Simulation summary

1. Sr2ZnPN (space group P21/m), electrons: HSE06 with spin–orbit coupling thermoelectric power at 600 K and a carrier density of 1e+18 cm⁻³ -671 μV K⁻¹, thermoelectric power at 600 K and a carrier density of 1e+19 cm⁻³ -472 μV K⁻¹, thermoelectric power at 600 K and a carrier density of 1e+20 cm⁻³ -276 μV K⁻¹, thermoelectric power at 600 K and a carrier density of 1e+21 cm⁻³ -99 μV K⁻¹
2. CaMg2Sb2 (space group P-3m1, #164), free holes: r²SCAN with spin–orbit coupling (remark: The undoped crystal's own electrons and holes change the coefficient by 10 μV/K or more up to 10¹⁸ per cm³ at 900 K, and the second set's often at heavier doping and lower temperature too. Those values hang on the gap, and on giving electrons and holes the same relaxation time. r2SCAN usually makes a gap too narrow. HSE06 gives these bands a gap of 1.14 eV) thermoelectric power at 600 K and a carrier density of 1e+18 cm⁻³ 483 μV K⁻¹, thermoelectric power at 600 K and a carrier density of 1e+19 cm⁻³ 292 μV K⁻¹, thermoelectric power at 600 K and a carrier density of 1e+20 cm⁻³ 140 μV K⁻¹, thermoelectric power at 600 K and a carrier density of 1e+21 cm⁻³ 49 μV K⁻¹
3. TlNbOBr4 (space group C2), holes: r²SCAN with spin–orbit coupling thermoelectric power at 600 K and a carrier density of 1e+18 cm⁻³ 578 μV K⁻¹, thermoelectric power at 600 K and a carrier density of 1e+19 cm⁻³ 381 μV K⁻¹, thermoelectric power at 600 K and a carrier density of 1e+20 cm⁻³ 200 μV K⁻¹, thermoelectric power at 600 K and a carrier density of 1e+21 cm⁻³ 83 μV K⁻¹
4. HfSnO4 (space group I41md), electrons: HSE06 with spin–orbit coupling thermoelectric power at 600 K and a carrier density of 1e+18 cm⁻³ -448 μV K⁻¹, thermoelectric power at 600 K and a carrier density of 1e+19 cm⁻³ -255 μV K⁻¹, thermoelectric power at 600 K and a carrier density of 1e+20 cm⁻³ -94 μV K⁻¹
5. Li2Si (space group R-3m, #166), mobile electrons: r²SCAN with spin–orbit coupling (remark: The undoped crystal's own electrons and holes change the coefficient by 10 μV/K or more up to 10²¹ per cm³ at 300 K, up to 10²¹ at 600 K and up to 10²¹ at 900 K, and the second set's often at heavier doping and lower temperature too. Those values hang on the overlap, and on giving electrons and holes the same relaxation time. r2SCAN can close a real gap. HSE06 gives these bands no gap) thermoelectric power at 600 K and a carrier density of 1e+18 cm⁻³ -5 μV K⁻¹, thermoelectric power at 600 K and a carrier density of 1e+19 cm⁻³ -5 μV K⁻¹, thermoelectric power at 600 K and a carrier density of 1e+20 cm⁻³ -5 μV K⁻¹, thermoelectric power at 600 K and a carrier density of 1e+21 cm⁻³ -4 μV K⁻¹
6. Sn2(PO4)Cl (space group Ama2), holes: r²SCAN with spin–orbit coupling thermoelectric power at 600 K and a carrier density of 1e+18 cm⁻³ 611 μV K⁻¹, thermoelectric power at 600 K and a carrier density of 1e+19 cm⁻³ 415 μV K⁻¹, thermoelectric power at 600 K and a carrier density of 1e+20 cm⁻³ 236 μV K⁻¹, thermoelectric power at 600 K and a carrier density of 1e+21 cm⁻³ 98 μV K⁻¹
7. Mg2Al2Se5 (space group P-3m1, #164), mobile electrons: HSE06 with spin–orbit coupling thermoelectric power at 600 K and a carrier density of 1e+18 cm⁻³ -429 μV K⁻¹, thermoelectric power at 600 K and a carrier density of 1e+19 cm⁻³ -251 μV K⁻¹, thermoelectric power at 600 K and a carrier density of 1e+20 cm⁻³ -166 μV K⁻¹, thermoelectric power at 600 K and a carrier density of 1e+21 cm⁻³ -86 μV K⁻¹
8. GeB3 (space group Imma, #74), free holes: HSE06 with spin–orbit coupling thermoelectric power at 600 K and a carrier density of 1e+18 cm⁻³ 720 μV K⁻¹, thermoelectric power at 600 K and a carrier density of 1e+19 cm⁻³ 522 μV K⁻¹, thermoelectric power at 600 K and a carrier density of 1e+20 cm⁻³ 327 μV K⁻¹, thermoelectric power at 600 K and a carrier density of 1e+21 cm⁻³ 149 μV K⁻¹
9. BaCu2SnSeS3 (space group P1, #1), mobile electrons: HSE06 with spin–orbit coupling thermoelectric power at 600 K and a carrier density of 1e+18 cm⁻³ -445 μV K⁻¹, thermoelectric power at 600 K and a carrier density of 1e+19 cm⁻³ -252 μV K⁻¹, thermoelectric power at 600 K and a carrier density of 1e+20 cm⁻³ -101 μV K⁻¹, thermoelectric power at 600 K and a carrier density of 1e+21 cm⁻³ -48 μV K⁻¹
10. LiLaP4O12 (space group C2/c, #15), mobile electrons: r²SCAN with spin–orbit coupling (remark: The electrons are so heavy that they may hop rather than move in bands, which the calculation assumes) thermoelectric power at 600 K and a carrier density of 1e+18 cm⁻³ -868 μV K⁻¹, thermoelectric power at 600 K and a carrier density of 1e+19 cm⁻³ -670 μV K⁻¹, thermoelectric power at 600 K and a carrier density of 1e+20 cm⁻³ -471 μV K⁻¹, thermoelectric power at 600 K and a carrier density of 1e+21 cm⁻³ -270 μV K⁻¹
11. BaSr2As4 (space group Fdd2), electrons: HSE06 with spin–orbit coupling thermoelectric power at 600 K and a carrier density of 1e+18 cm⁻³ -552 μV K⁻¹, thermoelectric power at 600 K and a carrier density of 1e+19 cm⁻³ -356 μV K⁻¹, thermoelectric power at 600 K and a carrier density of 1e+20 cm⁻³ -177 μV K⁻¹, thermoelectric power at 600 K and a carrier density of 1e+21 cm⁻³ -73 μV K⁻¹
12. YInSeS (space group P-6m2, #187), free holes: HSE06 with spin–orbit coupling thermoelectric power at 600 K and a carrier density of 1e+18 cm⁻³ 430 μV K⁻¹, thermoelectric power at 600 K and a carrier density of 1e+19 cm⁻³ 238 μV K⁻¹, thermoelectric power at 600 K and a carrier density of 1e+20 cm⁻³ 83 μV K⁻¹
13. BaLu2O4 (space group Pnma, #62), free holes: r²SCAN with spin–orbit coupling thermoelectric power at 600 K and a carrier density of 1e+18 cm⁻³ 760 μV K⁻¹, thermoelectric power at 600 K and a carrier density of 1e+19 cm⁻³ 561 μV K⁻¹, thermoelectric power at 600 K and a carrier density of 1e+20 cm⁻³ 364 μV K⁻¹, thermoelectric power at 600 K and a carrier density of 1e+21 cm⁻³ 177 μV K⁻¹
14. Ag2HgSnTe2S2 (space group Fmm2, #42), mobile electrons: r²SCAN with spin–orbit coupling (remark: The undoped crystal's own electrons and holes change the coefficient by 10 μV/K or more up to 10¹⁸ per cm³ at 300 K, up to 10¹⁹ at 600 K and up to 10²⁰ at 900 K, and the second set's often at heavier doping and lower temperature too. Those values hang on the overlap, and on giving electrons and holes the same relaxation time. r2SCAN can close a real gap. HSE06 gives these bands a gap of 0.29 eV) thermoelectric power at 600 K and a carrier density of 1e+18 cm⁻³ -16 μV K⁻¹, thermoelectric power at 600 K and a carrier density of 1e+19 cm⁻³ -54 μV K⁻¹, thermoelectric power at 600 K and a carrier density of 1e+20 cm⁻³ -90 μV K⁻¹
15. FePSe (space group P2_1/c, #14), mobile electrons: r²SCAN with spin–orbit coupling (remark: The undoped crystal's own electrons and holes change the coefficient by 10 μV/K or more up to 10¹⁸ per cm³ at 300 K, up to 10²⁰ at 600 K and up to 10²⁰ at 900 K, and the second set's often at heavier doping and lower temperature too. Those values, of which some even have their sign reversed, hang on the gap, and on giving electrons and holes the same relaxation time. r2SCAN usually makes a gap too narrow. HSE06 gives these bands a gap of 0.94 eV) thermoelectric power at 600 K and a carrier density of 1e+18 cm⁻³ 12 μV K⁻¹, thermoelectric power at 600 K and a carrier density of 1e+19 cm⁻³ -109 μV K⁻¹, thermoelectric power at 600 K and a carrier density of 1e+20 cm⁻³ -279 μV K⁻¹, thermoelectric power at 600 K and a carrier density of 1e+21 cm⁻³ -135 μV K⁻¹
16. La3Ga5HfO14 (space group P321), holes: HSE06 with spin–orbit coupling thermoelectric power at 600 K and a carrier density of 1e+18 cm⁻³ 797 μV K⁻¹, thermoelectric power at 600 K and a carrier density of 1e+19 cm⁻³ 598 μV K⁻¹, thermoelectric power at 600 K and a carrier density of 1e+20 cm⁻³ 400 μV K⁻¹, thermoelectric power at 600 K and a carrier density of 1e+21 cm⁻³ 202 μV K⁻¹
17. AlTa3(PO4)6 (space group R3), electrons: r²SCAN with spin–orbit coupling (remark: The electrons are so heavy that they may hop rather than move in bands, which the calculation assumes) thermoelectric power at 600 K and a carrier density of 1e+18 cm⁻³ -763 μV K⁻¹, thermoelectric power at 600 K and a carrier density of 1e+19 cm⁻³ -564 μV K⁻¹, thermoelectric power at 600 K and a carrier density of 1e+20 cm⁻³ -366 μV K⁻¹, thermoelectric power at 600 K and a carrier density of 1e+21 cm⁻³ -167 μV K⁻¹
18. TeSe2 (space group R-3m, #166), free holes: HSE06 with spin–orbit coupling thermoelectric power at 600 K and a carrier density of 1e+18 cm⁻³ -21 μV K⁻¹, thermoelectric power at 600 K and a carrier density of 1e+19 cm⁻³ 393 μV K⁻¹, thermoelectric power at 600 K and a carrier density of 1e+20 cm⁻³ 344 μV K⁻¹, thermoelectric power at 600 K and a carrier density of 1e+21 cm⁻³ 167 μV K⁻¹
19. alpha-Na2UO4, mobile electrons: HSE06 with spin–orbit coupling (remark: The electrons are so heavy that they may hop rather than move in bands, which the calculation assumes) thermoelectric power at 600 K and a carrier density of 1e+18 cm⁻³ -856 μV K⁻¹, thermoelectric power at 600 K and a carrier density of 1e+19 cm⁻³ -657 μV K⁻¹, thermoelectric power at 600 K and a carrier density of 1e+20 cm⁻³ -458 μV K⁻¹, thermoelectric power at 600 K and a carrier density of 1e+21 cm⁻³ -257 μV K⁻¹
20. β-BiB3O6 (space group P2_1/c, #14), free holes: HSE06 with spin–orbit coupling thermoelectric power at 600 K and a carrier density of 1e+18 cm⁻³ 674 μV K⁻¹, thermoelectric power at 600 K and a carrier density of 1e+19 cm⁻³ 476 μV K⁻¹, thermoelectric power at 600 K and a carrier density of 1e+20 cm⁻³ 278 μV K⁻¹, thermoelectric power at 600 K and a carrier density of 1e+21 cm⁻³ 91 μV K⁻¹
21. Al2SiO (space group I-42d, #122), mobile electrons: r²SCAN with spin–orbit coupling (remark: The undoped crystal's own electrons and holes change the coefficient by 10 μV/K or more up to 10²⁰ per cm³ at 300 K, up to 10²⁰ at 600 K and up to 10²⁰ at 900 K, and the second set's often at heavier doping and lower temperature too. Those values, of which some even have their sign reversed, hang on the overlap, and on giving electrons and holes the same relaxation time. r2SCAN can close a real gap. HSE06 gives these bands no gap) thermoelectric power at 600 K and a carrier density of 1e+18 cm⁻³ 26 μV K⁻¹, thermoelectric power at 600 K and a carrier density of 1e+19 cm⁻³ 25 μV K⁻¹, thermoelectric power at 600 K and a carrier density of 1e+20 cm⁻³ 14 μV K⁻¹, thermoelectric power at 600 K and a carrier density of 1e+21 cm⁻³ -31 μV K⁻¹
22. Ba2Hf3O8 (space group C2/m, #12), free holes: HSE06 with spin–orbit coupling thermoelectric power at 600 K and a carrier density of 1e+18 cm⁻³ 818 μV K⁻¹, thermoelectric power at 600 K and a carrier density of 1e+19 cm⁻³ 619 μV K⁻¹, thermoelectric power at 600 K and a carrier density of 1e+20 cm⁻³ 421 μV K⁻¹, thermoelectric power at 600 K and a carrier density of 1e+21 cm⁻³ 222 μV K⁻¹
23. Mg2(BO3)F (space group Pnma, #62), mobile electrons: r²SCAN with spin–orbit coupling thermoelectric power at 600 K and a carrier density of 1e+18 cm⁻³ -488 μV K⁻¹, thermoelectric power at 600 K and a carrier density of 1e+19 cm⁻³ -293 μV K⁻¹, thermoelectric power at 600 K and a carrier density of 1e+20 cm⁻³ -120 μV K⁻¹
24. pyrite PtN2, mobile electrons: r²SCAN with spin–orbit coupling thermoelectric power at 600 K and a carrier density of 1e+18 cm⁻³ -797 μV K⁻¹, thermoelectric power at 600 K and a carrier density of 1e+19 cm⁻³ -599 μV K⁻¹, thermoelectric power at 600 K and a carrier density of 1e+20 cm⁻³ -405 μV K⁻¹, thermoelectric power at 600 K and a carrier density of 1e+21 cm⁻³ -232 μV K⁻¹